Simulation summary

* Pb₃SiO₈ in #71: DFT-r2SCAN (remark: doubtful: the cell and its end members may not have kept one structure) ΔE_mix vs. P42/mnm PbO₂ and P42/mnm SiO₂ 136.1 meV per atom